Calculated properties

RhAl3S6 (R-3) / DFT-r2SCAN / bulk modulus B0 88 GPa
CdRa3Ge2O8 (P-3m1) / r²SCAN + spin-orbit coupling / bandgap (r2SCAN, SOC included) 3.45 eV
Al4RhLa (Pmma) / DFT-r2SCAN / average La Bader charge 1.27 e / average Rh Bader charge -4.45 e / average Al Bader charge 0.80 e
Sc5PdCu4 (P4/mmm) / DFT-r2SCAN / electric field gradient Vzz at Pd -1.89 ×10²¹ V/m² / ηQ(Pd) 0.00 / Pd NQCC (absolute value) 30.2 MHz / highest NQR transition frequency for Pd 9.06 MHz
Mg4Ag15In (P4/mmm) / DFT-r2SCAN / silver 4d density of states at the Fermi energy per eV per silver atom 0.041 / indium 5s density of states at the Fermi energy per eV per indium atom 0.10 / indium 5p density of states at the Fermi energy per eV per indium atom 0.54
GaKSb4 (Pnma) / r²SCAN+rVV10 / m*h,a 0.17 m_e / effective mass of holes in the b direction 0.69 m_e / mh* along c 0.90 m_e
MnTlKCl4 (P21/m) / r²SCAN+U+rVV10 / ⟨V_Bader⟩(K) 21.1 Å3 / ⟨V_Bader⟩(Tl) 31.5 Å3 / ⟨V_Bader⟩(Mn) 13.5 Å3 / ⟨V_Bader⟩(Cl) 34.1 Å3
ScAcNa2Te4 (P2/m) / r²SCAN shifted to the HSE06 gap + spin-orbit coupling / RI (long-wavelength limit) 2.64 / electronic part of the relative permittivity (εel) 6.95 / index of refraction n for 589 nm light 3.19 / birefringence in the long-wavelength limit 0.196 / birefringence (λ = 589 nm) 0.539 / E_onset (direct absorption, α = 1/μm) 2.13 eV
NiYSb (F-43m) / DFT-r2SCAN / rigidity modulus 61.2 GPa / Young's modulus (Y) 152 GPa / Poisson ratio (ν) 0.24 / ρ_calc 7.05 g/cc / bulk modulus B 98.0 GPa / Ranganathan–Ostoja-Starzewski anisotropy index 0.24
FeLi4O4 (P-1) / r²SCAN+U / electron m* at 10° relative to [1−10] 1.6 m_e / me* at 12° from the ab-plane normal 5.8 m_e / electron m* at 9° relative to [110] 13 m_e
Ru3YSi2 (P6/mmm) / DFT-r2SCAN / net magnetic moment μ 0.16 μB/atom
PdCs6Sb2 (R-3m) / r²SCAN+rVV10 / 5p orbital population per Sb atom (occupied states) 4.6 / antimony 5p band centre (filled states only, Fermi level at zero) -1.25 eV
La2ScCrSe6 (P21/c) / DFT-r2SCAN / C11 85.8 GPa / C12 56.7 GPa / C13 41.8 GPa / C22 123 GPa / C23 47.6 GPa / C33 125 GPa
Zn6NiZr2 (P-3m1) / DFT-r2SCAN / bulk modulus B0 119 GPa
C16H15N (P21) / r²SCAN+rVV10 / n-type DOS effective mass 2.5 m_e / effective conduction band density of states (300 K) 1e+20 cm⁻³ / energy separation to the next conduction band 0.23 eV / mh* 6.3 m_e / DOS effective mass m*_DOS (holes) 5.9 m_e / effective DOS Nv (T = 300 K) 3.6e+20 cm⁻³
RuVTa (I4mm) / DFT-r2SCAN / DOS(EF) 0.63 per eV per atom